Relaxed structures from a DFT study of Zn at the coincidence interface of Mo(110) with Ti-terminated TiN(111)

They can include metastable forms and reference structures, such as a clean host or a free molecule. Learned potentials proposed many of the starting structures, and made any amorphous part.

A slab (Mo84N39Ti52Zn, net moment 6.7 μB), relaxed in r2SCAN with the first 40 atoms held:
176
Lattice="7.2762 2.5725 0 -1.819 12.8626 0 0 0 33.65" pbc="T T F"
N 1.835 0.884 12.577
N 0.319 3.456 12.578
N 3.259 3.461 12.578
N 6.189 3.461 12.577
N 1.681 6.017 12.583
N 4.643 6.024 12.578
N 0.082 8.575 12.595
N 3.031 8.578 12.595
N 5.992 8.583 12.59
N -1.424 11.161 12.583
N 1.496 11.155 12.588
N 4.421 11.15 12.592
N 2.935 13.741 12.579
Ti 1.846 2.611 13.77
Ti 4.768 2.605 13.777
Ti 0.226 5.182 13.75
Ti 3.209 5.189 13.752
Ti 6.176 5.189 13.76
Ti 1.546 7.737 13.759
Ti 4.521 7.745 13.751
Ti -0.001 10.304 13.781
Ti 2.92 10.304 13.777
Ti 5.861 10.306 13.769
Ti -1.424 12.889 13.78
Ti 1.472 12.885 13.781
Ti 4.369 12.88 13.781
Mo 1.382 1.33 16.116
Mo 5.931 3.897 16.137
Mo -0.294 6.532 16.12
Mo 2.426 6.517 16.117
Mo 5.132 6.501 16.129
Mo -1.203 9.114 16.118
Mo 1.534 9.121 16.127
Mo 4.26 9.118 16.127
Mo 0.562 11.66 16.099
Mo 3.323 11.675 16.106
Mo 2.311 14.204 16.103
Mo 5.072 14.217 16.098
Mo 0.544 3.909 16.151
Mo 3.229 3.897 16.155
Zn 1.524 9.43 4.496
Ti 1.792 2.606 6.497
Ti 4.728 2.609 6.495
Ti 0.26 5.172 6.491
Ti 3.189 5.173 6.496
Ti 6.134 5.172 6.492
Ti 1.653 7.751 6.53
Ti 4.576 7.752 6.487
Ti 0.108 10.328 6.535
Ti 3.038 10.32 6.519
Ti 5.993 10.334 6.486
Ti -1.431 12.892 6.496
Ti 1.505 12.885 6.49
Ti 4.45 12.9 6.493
N 0.342 1.743 7.634
N 3.277 1.741 7.63
N 1.742 4.316 7.635
N 4.678 4.32 7.632
N 0.19 6.884 7.631
N 3.143 6.883 7.636
N 6.075 6.893 7.624
N 4.541 9.46 7.627
N 0.053 12.041 7.642
N 2.994 12.038 7.634
N 5.923 12.03 7.639
N 4.393 14.607 7.636
N 1.593 9.46 7.661
Ti 0.286 3.459 8.848
Ti 3.228 3.457 8.85
Ti 4.623 6.032 8.848
Ti 6.017 8.603 8.844
Ti 2.938 13.742 8.85
Ti 1.825 0.882 8.853
Ti 6.165 3.458 8.851
Ti 1.684 6.026 8.855
Ti 0.135 8.596 8.867
Ti 3.079 8.6 8.863
Ti -1.404 11.174 8.859
Ti 1.536 11.171 8.867
Ti 4.478 11.171 8.854
N 1.788 2.6 10.112
N 4.722 2.6 10.114
N 0.241 5.167 10.112
N 3.187 5.168 10.112
N 6.127 5.171 10.111
N 1.626 7.737 10.122
N 4.574 7.737 10.115
N 0.079 10.311 10.126
N 3.018 10.31 10.125
N 5.956 10.307 10.12
N -1.441 12.89 10.117
N 1.49 12.891 10.121
N 4.42 12.885 10.12
Ti 0.354 1.742 11.384
Ti 3.289 1.742 11.386
Ti 1.744 4.31 11.378
Ti 4.69 4.314 11.382
Ti 0.168 6.868 11.375
Ti 3.117 6.873 11.375
Ti 6.07 6.878 11.374
Ti 1.562 9.44 11.384
Ti 4.5 9.439 11.377
Ti 0.05 12.023 11.383
Ti 2.977 12.02 11.38
Ti 5.905 12.016 11.38
Ti 4.399 14.6 11.383
Mo 2.362 2.641 18.341
Mo 5.093 2.641 18.331
Mo 0.579 7.797 18.343
Mo -0.346 10.374 18.319
Mo 2.39 10.374 18.323
Mo 5.124 10.372 18.331
Mo -1.272 12.935 18.322
Mo 1.461 12.94 18.317
Mo 4.195 12.944 18.316
Mo -0.367 2.645 18.351
Mo 1.465 5.224 18.371
Mo 4.184 5.221 18.363
Mo 3.304 7.796 18.357
Mo 6.023 7.797 18.369
Mo 1.463 1.359 20.56
Mo 0.561 3.932 20.572
Mo 3.287 3.931 20.569
Mo 6.012 3.931 20.565
Mo -0.352 6.513 20.569
Mo 2.378 6.511 20.572
Mo 5.108 6.507 20.573
Mo -1.256 9.084 20.556
Mo 1.471 9.085 20.561
Mo 4.197 9.086 20.565
Mo 0.561 11.653 20.552
Mo 3.291 11.655 20.553
Mo 2.373 14.223 20.556
Mo 5.105 14.224 20.553
Mo -0.35 2.649 22.802
Mo 2.379 2.649 22.799
Mo 5.108 2.648 22.796
Mo 1.469 5.223 22.801
Mo 4.198 5.223 22.802
Mo 0.559 7.796 22.798
Mo 3.288 7.796 22.799
Mo 6.017 7.796 22.8
Mo -0.351 10.368 22.791
Mo 2.378 10.368 22.793
Mo 5.107 10.369 22.796
Mo -1.259 12.938 22.794
Mo 1.469 12.939 22.792
Mo 4.197 12.939 22.791
Mo 1.47 1.362 25.035
Mo 0.561 3.935 25.041
Mo 3.29 3.934 25.039
Mo 6.018 3.934 25.037
Mo -0.352 6.51 25.04
Mo 2.378 6.509 25.041
Mo 5.107 6.508 25.041
Mo -1.261 9.083 25.035
Mo 1.467 9.084 25.036
Mo 4.195 9.084 25.038
Mo 0.559 11.655 25.032
Mo 3.287 11.655 25.033
Mo 2.379 14.225 25.034
Mo 5.108 14.226 25.033
Mo -0.346 2.65 27.163
Mo 2.382 2.649 27.163
Mo 5.11 2.649 27.162
Mo 1.47 5.223 27.163
Mo 4.2 5.223 27.163
Mo 0.556 7.796 27.162
Mo 3.286 7.796 27.162
Mo 6.016 7.796 27.163
Mo -0.353 10.368 27.161
Mo 2.375 10.368 27.161
Mo 5.103 10.369 27.162
Mo -1.258 12.939 27.161
Mo 1.469 12.939 27.161
Mo 4.196 12.94 27.161
